| Formula | Space group | Functional | Splitting of the top two valence bands [eV] |
|---|---|---|---|
| Sr4N2S | #63 | r2SCAN | 0.00 |
| CuInZrSeS2 | Cmcm | r2SCAN | 0.00 |
| Sr2ZrSe4 | Pbam | r²SCAN+rVV10 | 0.29 |
| CdGa4Sb4S | #160 | r²SCAN+rVV10 | 0.00 |
| SrCaO2 | I41/amd | r2SCAN | 0.00 |
| C13H15NO4S | #4 | r²SCAN+rVV10 | 0.00 |
| Pr2ThS5 | #62 | r2SCAN | 0.00 |
| Y7Ta3O18 | #2 | r2SCAN | 0.04 |
| Ba3Sr2CaO6 | #12 | r2SCAN | 0.01 |
| Li5NBr2 | #71 | r2SCAN | 0.00 |
| C11H15N3O2 | #15 | r²SCAN+rVV10 | 0.20 |
| Cs3Cd2F7 | #139 | r2SCAN | 0.00 |
| K5Pb2F13 | C2/m | r2SCAN | 0.00 |
| C40H24F4N2O8Rh2 | #2 | r²SCAN+rVV10 | 0.08 |
| ordered BiOI0.5Cl0.5 | #99 | r²SCAN+rVV10 | 0.52 |
| ZnAl2Cl8 | #12 | r²SCAN+rVV10 | 0.00 |
| C10H22PPt | #2 | r²SCAN+rVV10 | 0.00 |
| Li2CeI6 | #162 | r²SCAN+rVV10 | 0.05 |
| Li2LaTcN4 | Pmn21 | r2SCAN | 0.00 |
| K3TmF6 | P21/c | r2SCAN | 0.00 |
| Lu2Pd2O7 | #227 | r2SCAN | 0.00 |
| TlHCO2 | #52 | r2SCAN | 0.21 |
| Ba4Pd3ThO12 | #166 | r2SCAN | 0.06 |
| H | #205 | r²SCAN+rVV10 | 0.00 |